Simulation summary

Within LDA on r2SCAN+rVV10 geometries, the short-circuited Ru(0001)/Pca2_1-ZrO$_{2}$(111)/Ru(0001) heterostructure (6 cation planes thick, hcp Ru strained to fit the film, abrupt single-domain model, polarization counted from cubic fluorite, with 1/2 F added for each outermost cation at its top interface, polarized toward the top interface) (remark: not checked against measurements; the film became distorted at an interface; includes any change in the interface's reconstruction) is found to have an energy change from the stoichiometric interface (relative to F2 at 0 K, uncorrected) of -3.76 eV per F added.
(0001)-oriented wurtzite AlN between shorted (111)-oriented platinum electrodes (8 cation planes thick, fcc Pt strained to fit the film, single domain, with 1/3 F added for each outermost cation at its top interface, polarized toward the top interface) was studied in r2SCAN+rVV10 (remark: not checked against measurements; an electrode reconstructed; an electrode reconstructed in the reference capacitor; includes any change in the interface's reconstruction), where its energy change from the stoichiometric interface (relative to F2 at 0 K, uncorrected) equals -1.97 eV per F added.